DD-PBE0 on HSE06 geometries run on hexagonal GaN, indium–calcium complex (In_Ga–Ca_Ga), charge 0, spin 1/2, about C1 symmetry, nucleus: Ga with 4 N at 1.92 to 1.98 Å, 1.98 Å from the atom with the most spin (remark: the isotropic part lacks core polarization) finished: isotropic ⁶⁹Ga hyperfine coupling a = -79.1 MHz, axial ⁶⁹Ga hyperfine coupling b (A∥ = a + 2b) = -1.98 MHz
PBEsol on HSE06 geometries run on monoclinic Ga2O3, iron–calcium complex (Fe_Ga–Ca_Ga), charge +1, spin 3/2, on the Ga site with 6 O at a mean 2.00 Å and the Ga site with 6 O at a mean 2.00 Å, about C1 symmetry, nucleus: Ga with 6 O at 1.91 to 2.11 Å, 3.06 Å from the atom with the most spin (remark: the ground state is unsure; the isotropic part lacks core polarization) finished: isotropic ⁶⁹Ga hyperfine coupling a = 2.46 MHz, axial ⁶⁹Ga hyperfine coupling b (A∥ = a + 2b) = 0.86 MHz
PBEsol on HSE06 geometries run on cubic GaAs, nitrogen–gallium complex (N_As–Ga_As), charge +1, spin 1/2, about C1 symmetry, nucleus: Ga with 3 Ga at 2.46 to 2.56 Å, part of the defect and with the most spin (remark: the isotropic part lacks core polarization) finished: isotropic ⁶⁹Ga hyperfine coupling a = -25.2 MHz, axial ⁶⁹Ga hyperfine coupling b (A∥ = a + 2b) = 63.4 MHz